* monoclinic La2W2O9 [No. 14]: r²SCAN+U electronic permittivity 4.66, lowest optical vibration at Γ 53 cm⁻¹, highest vibration at Γ, with the longitudinal shift 887 cm⁻¹, lowest polar vibration 70 cm⁻¹, static birefringence 2.28